First-principles data

Formula	Symmetry	System	Method	Remark	ΔE_sub [eV]
monoclinic ordered PtGe0.5Si0.5	Pm, #6	aluminum-for-germanium substitution (site 4 of 4), site fraction 1/8	PET-MAD-S 1.6 (machine-learned potential)	-	-1.34
monoclinic ordered NbAs0.75P0.25	C2, #5	molybdenum-for-niobium substitution (site 1 of 3), site fraction 1/16	optB88-vdW	doubtful: it includes the strain energy of another functional's geometry	1.05
monoclinic Si8C7Ge	Pm, #6	gallium-for-silicon substitution (site 1 of 8), site fraction 1/16	r2SCAN	-	-0.37
cubic Ge3N4 (germanium nitride)	I-43d, #220	carbon-for-nitrogen substitution, site fraction 1/16	PBE+D3	doubtful: it includes the strain energy of another functional's geometry	2.19
D03 triiron aluminide	-	silicon-for-aluminum substitution, site fraction 1/8	PET-OMat-S (machine-learned potential)	-	-0.53
rhombohedral ScBi2FeO6	R3, #146	lead-for-bismuth substitution (site 1 of 2), site fraction 1/6	PBE	-	0.71
rhombohedral GaAlO3	R3c, #161	germanium-for-aluminum substitution, site fraction 1/8	SevenNet-l3i5 (machine-learned potential)	-	4.75
monoclinic ordered Ge0.125Si0.875	P21/m, #11	gallium-for-silicon substitution (site 4 of 7), site fraction 1/28	MACE-MPA-0 (machine-learned potential)	-	0.33
monoclinic LiH2N	C2, #5	zinc-for-lithium substitution (4-fold site), site fraction 1/8	PBEsol	-	2.49
NiAgCu2Al2	P4mm	Li substituting for Ni, 1 in 4	WC	doubtful: it includes the strain energy of another functional's geometry	0.49
A15 V3Co	-	aluminum-for-cobalt substitution, site fraction 1/8	SevenNet-l3i5 (machine-learned potential)	-	0.34
tetragonal Li2CdGeSe4	I-42m, #121	indium-for-cadmium substitution, site fraction 1/5	WC	doubtful: it includes the strain energy of another functional's geometry	0.35
monoclinic ordered Si2.5Ge1.5C	C2, #5	bismuth-for-germanium substitution (site 1 of 2), site fraction 1/9	RPBE	doubtful: it includes the strain energy of another functional's geometry	1.99
trigonal ordered In0.25Ga0.75Se	P3m1, #156	bismuth-for-selenium substitution (site 4 of 4), site fraction 1/16	rev-vdW-DF2	-	1.91
orthorhombic NaIO2F2	Cmcm, #63	mercury-for-sodium substitution, site fraction 1/4	r2SCAN	doubtful	4.88
AgAlO2	P63/mmc	N substituting for O, 1 in 16	SevenNet-l3i5 (machine-learned potential)	-	4.77
orthorhombic CoP (cobalt monophosphide)	Pnma, #62	copper-for-cobalt substitution, site fraction 1/16	PET-OMat-S (machine-learned potential)	-	1.86
AuSn2In2	C2	Li substituting for Au (site 1 of 2), 1 in 6	LDA	doubtful: it includes the strain energy of another functional's geometry	0.21
hcp Ag	P63/mmc	Si substituting for Ag, 1 in 36	PET-OMAD-S (machine-learned potential)	-	0.50
monoclinic ordered W0.75Mo0.25Si2	P2/m, #10	aluminum-for-silicon substitution (site 4 of 4), site fraction 1/16	MACE-MPA-0 (machine-learned potential)	-	0.30
cubic silver oxide	-	nitrogen-for-oxygen substitution, site fraction 1/8	PBE	doubtful: it includes the strain energy of another functional's geometry	2.92
rhombohedral ordered In0.5Ga0.5AlO3	R3, #146	magnesium-for-indium substitution, site fraction 1/4	PET-OMat-S+D3(BJ) (machine-learned potential)	-	-1.63
trigonal ordered Hg0.5Zn0.5S	P3m1, #156	aluminum-for-mercury substitution (site 2 of 3), site fraction 1/9	PBE	doubtful	-1.70
LuScTa2O8	P2	Ir substituting for Ta (site 1 of 2), 1 in 4	r2SCAN	doubtful: it includes the strain energy of another functional's geometry	9.33
L12 PtAu3	-	zinc-for-platinum substitution, site fraction 1/8	SCAN	doubtful: it includes the strain energy of another functional's geometry	-1.13
eta-Zr4Pd2O	-	nitrogen-for-oxygen substitution, site fraction 1/4	PBEsol	-	1.32
tetragonal BaCd11	I41/amd, #141	mercury-for-cadmium substitution (site 2 of 3), site fraction 1/22	PBEsol	-	0.03
orthorhombic InBr (indium(I) bromide)	Cmcm, #63	cadmium-for-indium substitution, site fraction 1/12	PBE	doubtful	0.94
tetragonal PtNiCu6	P4/mmm, #123	gallium-for-nickel substitution, site fraction 1/4	PBE	-	-0.77
Zr4CN3	Cmmm	S substituting for N (site 2 of 2), 1 in 12	PBE	-	1.87
hexagonal SnMoS4	P-6m2, #187	indium-for-tin substitution, site fraction 1/4	PET-OMat-S+D3(BJ) (machine-learned potential)	-	0.18
trigonal Cd6SSe5	P3m1, #156	tellurium-for-selenium substitution (site 3 of 5), site fraction 1/15	PBEsol	-	0.48